Calculated properties

Compound & Space group & System & Theory & Remark & Result & experiment \\
\hline
Hf$_2$C(11$\bar{2}$0) slab & #166 & 8.1 Å thick & LDA & doubtful: the average over energy may be far from the value at the Fermi level itself, and can even change the other way & N(E) within ~0.2 eV of E$_F$ 0.779 states/eV per atom & - \\
CoTeMoO6 & P21212 & sheet, 1 layer & HISS & not the ground state & hole eff. mass (directional harmonic avg.) 4.161 mₑ; largest atomic spin magnetic moment 2.723 Bohr magnetons & - \\
HfSi2 & C2/c & Zn substituting for Si (next to 6 Hf and 2 Si), 1 in 20 & r²SCAN & - & lattice constant a 3.662 Å; unit-cell parameter b 14.56 Å; c-axis lattice parameter 3.653 Å; ⟨d⟩ from the doped site to its 8 NNs 2.715 Å; ΔV/V (per-atom volumes) 0.273 % & - \\
CuCo$_2$As$_2$O$_8$ & #2 & $\mathrm{Ge_{As}}$, 1/8 substitution & r²SCAN & - & substitutional energy -0.42 eV & - \\
trizinc divanadate & #64 & $\mathrm{As_{Zn}}$ (site 1 of 2), 1/6 substitution & GGA-PBEsol & - & net μ$_{spin}$ per cell 1 Bohr magnetons; largest atomic spin magnetic moment 0.405 Bohr magnetons & - \\
NbW$_3$S$_7$Se & #8 & neutral $\mathrm{Vac_{S}}$ (site 6 of 7), relative to the pure elements, supercell of 24 atoms & r2SCAN+D3(BJ) & - & defect formation energy 3.18 eV & - \\
Ca2Ag3AuGe2S8 & P2 & - & BLYP & doubtful: it includes the strain energy of another functional's geometry & formation energy referenced to the I222 phases of CaAg$_2$GeS$_4$ and CaAu$_2$GeS$_4$ 8.303 meV/atom & - \\
UCuGa(11$\bar{2}$0) slab & #194 & 6.9 Å thick & GGA-PBEsol & - & surface energy γ 1.61 J m-2 & - \\
2H-tantalum(IV) sulfide & #194 & $\mathrm{I_{S}}$, 1/16 substitution & M11-L & doubtful: the cells may differ in a second way, such as a distortion that only some of them made, so their differences needn't come from the stated change & N(E) within ~0.4 eV of E$_F$ 0.504 states/eV per atom & - \\
PdAuIn$_2$(10$\bar{1}$0) slab & #164 & 10.9 Å thick & r2SCAN+SOC & - & N(E) within ~0.2 eV of E$_F$ 0.450 states/eV per atom & - \\
pyrochlore indium digermanate & - & $\mathrm{Mn_{Ge}}$, 1/8 substitution & r²SCAN & - & calculated maximum gap around the Fermi energy 2.086 eV; calculated E$_{LUMO}$ − E$_{HOMO}$ 2.086 eV & undoped In2Ge2O7 (C2/m): band gap = 4.43 eV \\
In$_8$Bi$_4$SeS$_3$ & #21 & - & r²SCAN & - & ΔH$_f$ -0.29 eV per atom & - \\
CaAuZn$_2$(010) slab & #63 & 9.9 Å thick & BEEF-vdW & doubtful: it includes the strain energy of another functional's geometry & surface energy γ 0.73 J m-2 & - \\
Y2PtGa2 & C2/m & (010) surface, 4.3 Å film & GGA-PBEsol & - & calculated band gap E$_g$ 0.00 eV & - \\
Sc$_3$In$_3$Sb$_2$Te$_4$ & #2 & - & r²SCAN & - & mean separation ⟨d⟩ between indium and its 6 closest neighbors 3.189 Å & - \\
SrPt$_4$Ga$_2$ & #136 & - & GGA-PBEsol & - & N(E) within ~0.4 eV of E$_F$ 0.383 states/eV per atom; G$_{VRH}$ 60.90 GPa; Young's modulus (Voigt–Reuss–Hill average) 162.1 GPa; elastic stiffness constant C$_{11}$ 204.8 GPa; elastic stiffness constant C$_{12}$ 140.7 GPa; elastic stiffness constant C$_{13}$ 123.4 GPa & - \\